calcium dicarbide-II (#15) by DFT-HSE06 => mean distance from the Ca site to its 10 nearest neighbours 2.792 Å
CaScCuTe₃ (#11) by DFT-r2SCAN => mean distance from the Ca site to its 10 nearest neighbours 3.382 Å